1. Pd2Si (P-62m), diffusion of interstitial Cl, on the way Cl takes a site of Pd and pushes that atom out, at the highest saddle for diffusion in three dimensions, Cl next to 1 Si and 4 Pd, host Si/Pd displaced off the lattice sites: DFT-r2SCAN (remark: rough, from a coarse k-mesh) relaxation volume 31.9 Å3
2. OH adsorbed on InP(100)-(2×2), ending in P dimers with one H each, coverage 0.72 per nm², intact: r2SCAN+rVV10 (remark: not checked against measurements; a bond of the surface opens) ΔE_ads (negative means binding) -2.44 eV
3. hydroxylated ZnO (wurtzite) (0001), 5.6 bridging OH/nm^2, reaction OH* + MeOH → OMe* + H2O (surface group's replacement), 1.08 nm² cell: r2SCAN+rVV10 (remark: the polar slab has an unscreened field; the saddle may be that of another motion) Bader charge of the reacting H atom at the transition state 0.64 e
4. loss of one Cl atom from adsorbed RuCl2(CO)3 to the Ru(0001) surface, leaving RuCl(CO)3* and Cl*, at a CO precoverage of 7.9 per nm², 1.02 nm² cell: optB88-vdW//rev-vdW-DF2 (remark: the same calculation in rev-vdW-DF2 missed its lab check on clean surfaces' barriers) barrier height from the adsorbed reactant to the transition state 0.21 eV, transition-state energy relative to the gas-phase reactant -2.16 eV, change in apparent activation energy relative to the clean surface, both measured from the gas phase 2.56 eV
5. β-Ga2O3, Ga-site Os (Os_Ga), charge +1, spin 1, on the Ga site with 6 O at a mean 2.00 Å, about Cs symmetry, nucleus: Os with 6 O at 1.96 to 2.06 Å, part of the defect and with the most spin: DD-PBE0 on HSE06 geometries ∫(ρ↑ − ρ↓) dV over the atom's Voronoi cell 1.509 electrons
6. pristine monoclinic WO3(001) slab after adding 1.8 HBr per nm² as adsorbate, removal of one surface atom as H2O(g), 1.08 nm² cell: RPBE//r2SCAN+rVV10 (remark: not checked against measurements; an upper bound) removal energy of the most easily removed site found, with surface species providing any ligands 0.50 eV
7. amorphous InGaZnO_x (In/Ga/Zn molar ratio 3/1/1), O atom (bonded to 2 In and 1 Ga; 3.32 Å from the defect) at an O vacancy (charge 0; the missing O was bonded to 3 In and 1 Zn; nearest metals In at 2.0 Å, In at 2.1 Å, Zn at 2.5 Å, In at 2.7 Å and Zn at 2.9 Å): DFT-r2SCAN (remark: not checked against measurements; a learned potential made the glass; it may ionize in a larger cell; with the core hole its sign may differ) O 1s XPS binding energy shift (initial-state approximation) referenced to the mean of all O sites in the defect-free film -0.09 eV, O 1s binding energy shift without final-state effects, relative to the same atom in the absence of the defect -0.06 eV
8. Ir (Fm-3m), (111) cleavage with Ca replacing Ir atoms at the fracture plane, 3.91 Ca per nm² or 1 per 4 primitive cells of the plane, neutral cell, cut between atomic planes 2.22 Å apart, with Ca in the crystal before cleaving: DFT-r2SCAN Bader charge on Ca 1.21 e, minimum Ca-Ir distance 2.718 Å, length increase ΔL perpendicular to the sheet 0.15 Å
9. adsorbed CH3C(CH2)NH2 on Pt(111): detailed balance with unit sticking on r2SCAN+rVV10//rev-vdW-DF2 (remark: the same calculation in rev-vdW-DF2 missed its lab check on binding energies) desorption rate constant at 200 °C, log10(k/s⁻¹) -6.0, desorption rate constant at 300 °C, log10(k/s⁻¹) -1.6, desorption rate constant at 400 °C, log10(k/s⁻¹) 1.5
10. Si0.5Ge0.5(100)-2×1 with one Cl saturating the dangling bond of each dimer atom, etch step (*Ge)GeCl3 + *Si-Cl → *Ge-*Si + GeCl4(g), where the two that stay were already bonded before the step (GeCl4 leaving, with a neighbour's Cl; once the site has reacted with 2 HCl), at the Ge that starts bonded to Cl at 2.15, Cl at 2.15, Cl at 2.16 and Ge at 2.49 Å, whose 2.49 Å bond breaks, 1.22 nm² cell: transition-state theory on HSE06-D3(BJ)//r2SCAN+rVV10 (remark: r2SCAN+rVV10 missed its lab check on barriers; includes the strain of a crowded layer; its electronic state is in doubt; one random arrangement of the alloy; the products lie above the transition state) decadic logarithm of the rate coefficient in s⁻¹ for passage over the barrier at 25 °C -14.8, decadic logarithm of the rate coefficient in s⁻¹ for passage over the barrier at 250 °C -2.4, decadic logarithm of the rate coefficient in s⁻¹ for passage over the barrier at 600 °C 4.3
11. cubic Y2O3 (Ia-3), Sn on Y's site, charge 0, spin 1/2, on the Y site with 6 O at a mean 2.28 Å, about S6 symmetry, nucleus: Y with 6 O at 2.25 to 2.33 Å, 3.51 Å from the atom with the most spin, mean of 6 alike: PBEsol on HSE06 geometries (remark: this charge is never the stable one) ∫(ρ↑ − ρ↓) dV over the atom's Voronoi cell 0.009 electrons
12. MoF5 → Si2Cl6 → H2 thermal ALD cycle for MoSi2 on Si-terminated hex-MoSi2(10-11), doses: 10 Pa for 2 s then 100 Pa for 10 s then 100 Pa for 10 s, with 5 s purges: a mean-field microkinetic model on RPBE//rev-vdW-DF2 (worse than guessing on published processes) (remark: this model missed its lab check; saturation is unsure, as dense layers rebuild the surface; self-limited growth, off the film's composition) net Mo loading per cycle at T = 400 °C 0.24 atoms/nm², net Si loading per cycle at T = 400 °C 0.00 atoms/nm²
13. hydroxylated hexagonal La2O3(0001), with 10.0 OH per nm², C atom (in C3H8AlO2; bonded to H, O and 2 C) of the adsorbed product of the step O-AlMe(OiPr)* + H2O → O-Al(OH)(OiPr)* + CH4 (earlier: AlMe2(OiPr) monomer binds at O-H and loses Me as CH4), coverage 0.83 per nm²: PBEsol ΔSCF on r2SCAN+rVV10 geometries (remark: not checked against measurements; one of several forms of this termination; the surface is metastable, as it has a lower form; the product may have lower forms; a little less sure, as it converged slowly) E_B(C 1s) − E_B(C 1s of C bonded to H, O and 2 C in gaseous AlMe2(OiPr)) -1.49 eV
14. bare Cu(100), N atom (in C6H18N3Ti; bonded to 2 C and Ti; one of 2 alike) of the adsorbed product of the step Ti(NMe2)4 → Ti(NMe2)3* + NMe2*, coverage 0.99 per nm²: RPBE ΔSCF on r2SCAN+rVV10 geometries (remark: not checked against measurements; the product may have lower forms) N 1s binding energy shift with respect to N bound to 2 C and one Ti in gas-phase TDMAT (work function of the adsorbate-free surface added) -0.27 eV
15. bixbyite In2O3 (Ia-3), Mo–F defect pair (Mo_In–F_i), in its lowest form at each charge: DFT-r2SCAN (remark: not checked against measurements) relaxation volume in charge state +1 with the Fermi level at the valence band maximum 1.5 Å3, Ω_rel for q = +1 with E_F at the conduction-band minimum 6.9 Å3
16. Al3Zr (I4/mmm), free-standing 5.38 nm thick (001) film, D023 structure, 37 atomic layers, both faces Al-terminated and cut 2.14 Å above the next Al/Zr layer: PBEsol on rescaled r2SCAN geometries (remark: this method missed its lab check on elements' work functions) work function 4.20 eV
17. t-ZrO2 (110) slab in vacuum (P42/nmc, 6 cation layers), indexed on a 3.6 × 3.6 × 5.2 Å cell, with 1 × (O replaced by 2 F) on each face per 26 Å² cell: one-shot HSE06 on r2SCAN+rVV10 orbitals and geometries (remark: not checked against measurements; the bare film is only metastable; it may have no barrier to the lower form; only metastable) substitution energy per O replaced with 2 F, relative to the clean slab, with HF as reactant and H2O as by-product (negative if exothermic) -2.497 eV, ionisation energy minus that of the adsorbate-free film (taken from the bulk valence band edge, mean of both sides) 0.41 eV
18. SiC (F-43m), substitutional V on the Si site at the Si-core 90° Shockley partial, Burgers vector 1/6⟨112⟩, line along ⟨110⟩, glide plane (111), core structure: glide set, with the double-period reconstruction, one defect per 12.3 Å of line: DFT-r2SCAN (remark: this method missed its lab check in Si) E_b to the dislocation (E_b > 0 attractive), E_F − E_VBM = 0.52 eV 0.70 eV, E_b to the dislocation (E_b > 0 attractive), E_F − E_VBM = 1.72 eV 0.94 eV
19. Rh_i in amorphous Ge2As3Se5, Fermi level at mid-gap: PBEsol on r2SCAN geometries (remark: not checked against measurements; a learned potential made the glass; no lower charge was tried; the guest binds to a flaw of the glass in some cells) stable charge state q -1 e
20. otherwise Cl-terminated Si(001)-2×1, band of the Si-Cl stretch of Cl bonded to Si (one mode per cell) at the reacting site after the step SiHCl3(g) → SiHCl2* + Cl* (at the two atoms of one dimer (bare Si and bare Si)), 2.4 nm² cell: DFT-PBEsol (remark: not checked against measurements; the product may have lower forms) infrared intensity per cell for polarization perpendicular to the surface 0.3 km/mol
21. Ti vacancy in a stack of amorphous HfO2 between TiN(001) electrodes with 5.2 more O per nm², 4.3 Å inside the electrode from interface 1, at a site bonded to 6 N, 8.6×10¹³ per cm²: DFT-r2SCAN (remark: one site in one model; not checked against measurements) defect formation energy with E_F at the electrode Fermi level, relative to bulk hcp Ti 3.22 eV
22. amorphous SiO2 with 4.1 OH per nm², loss peak (mostly the O-H stretch of hydrogen-bonded OH bonded to Ru and Si) in the infrared difference spectrum (after less before, reacting groups only, field normal to the surface, 20 cm-1 line width) of the step O-H* + O-Ru(EtCp)* → (O)2Ru* + EtCpH (earlier: Ru(EtCp)(dmpd) binds at O-H and loses dmpd as Hdmpd; dmpd = 2,4-dimethylpentadienyl), 1.5 nm² cell: r2SCAN+rVV10 (remark: not checked against measurements; one small patch, and a learned potential made the glass; the product may have lower forms) integrated IR intensity of a single line as high as the loss peak, per cell 61 km/mol
23. the reaction SiBr2I2* → SiBr2I* + I* on Si-terminated Mo5Si3(110): harmonic transition-state theory on rev-vdW-DF2 (remark: this method missed its lab check on barriers; a much lower path may exist; DFT didn't follow the whole path) log₁₀ of the forward rate constant k_f (s⁻¹) at 200 °C -5.0, log₁₀ of the forward rate constant k_f (s⁻¹) at 300 °C -1.9, log₁₀ of the forward rate constant k_f (s⁻¹) at 400 °C 0.4, log10 of the reverse rate constant in s⁻¹ at 300 °C, per site at unit coverages -6.2, log10 of the reaction probability per gas-surface collision at 300 °C 0.0
24. HF-dosed β-Si3N4(0001) with 6.0 nm⁻² OH and 6.0 nm⁻² NH, at HF coverage 1.3 nm⁻², 1.50 nm² cell: HSE06//r2SCAN+rVV10 (remark: a rebuilt layer, which a real surface needn't reach; the starting surface has a lower form) valence band edge of the top half of the slab, referenced to the vacuum level -6.27 eV, LUMO energy of the top half of the slab with respect to the vacuum level -0.97 eV